Calculated properties

* orthorhombic MnTh2N3(001) slab in Immm: r²SCAN electron work function 2.35 eV
* rhombohedral Co8AlSi4(11-20) slab in R-3m: PBEsol electron work function 4.99 eV
* tetragonal Ta2CoB2(310) slab in P4/mbm: PBEsol electron work function 4.52 eV
* BaCoPd4 in P-6m2, (11-21) surface: PBEsol electron work function 3.93 eV
* ThMnCoSn2 in P4/nmm, (110) surface: r²SCAN electron work function 4.09 eV
* orthorhombic Gd2CrNiSi4(102) slab in Pmmn: r²SCAN electron work function 3.31 eV
* cubic V2CrAl(210) slab in F-43m: r²SCAN electron work function 4.07 eV
* orthorhombic Nb2ReCoB3(130) slab in Cmcm: r²SCAN electron work function 4.60 eV
* monoclinic NaLiHgGe(021) slab in P21/m: r2SCAN+rVV10 electron work function 3.41 eV
* hexagonal TcAlC2(10-14) slab in P63/mmc: r²SCAN electron work function 4.50 eV
* orthorhombic dimanganese boride(100) slab: r²SCAN electron work function 4.48 eV
* FeSi in P21/c, (010) surface: r²SCAN electron work function 4.55 eV
* tetragonal VRh(001) slab in I41/amd: r²SCAN electron work function 4.37 eV
* hexagonal Fe3As(0001) slab in P63/mmc: r²SCAN electron work function 4.44 eV
* tetragonal Mo4O5(001) slab in I41/amd: r²SCAN electron work function 4.81 eV
* B2 ruthenium monosilicide(210) slab: r²SCAN electron work function 4.72 eV
* Fe9Si in I41/a, (121) surface: r²SCAN electron work function 4.30 eV
* tetragonal Co5SiB2(001) slab in I4/mcm: r²SCAN electron work function 4.81 eV
* orthorhombic Mn5FeIr3(010) slab in Cmcm: r²SCAN electron work function 4.42 eV
* Zr3O in P6322, (11-20) surface: r²SCAN electron work function 3.56 eV
* cubic Mn3Co2Si(111) slab in Fd-3m: r²SCAN electron work function 3.86 eV
* FeSiP3O11 in R-3c, (11-20) surface: r2SCAN+U electron work function 8.03 eV
* hexagonal Hf2ZrNi9(10-10) slab in P63/mmc, spin polarisation off: r²SCAN electron work function 4.20 eV
* orthorhombic TaMnAl(100) slab in Cmcm: r²SCAN electron work function 4.08 eV
* WFeB in Pnma, (001) surface: r²SCAN electron work function 4.28 eV
* orthorhombic LaNi2Rh5B2(131) slab in Cmmm: PBEsol electron work function 3.95 eV
* cubic Ta3W(310) slab in Pm-3n: r²SCAN electron work function 4.08 eV
* trigonal Mn4Co4Ni(20-23) slab in P-3m1: r²SCAN electron work function 3.74 eV
* NiAs-type IrSn in P63/mmc, (11-20) surface: r²SCAN electron work function 4.71 eV
* tetragonal La2Th3(001) slab in I4/mmm: r2SCAN+rVV10 electron work function 3.00 eV
* orthorhombic Cr2CoP3(011) slab in Pnma: r²SCAN electron work function 5.15 eV
* D03 Fe3Ni(331) slab: r²SCAN electron work function 4.34 eV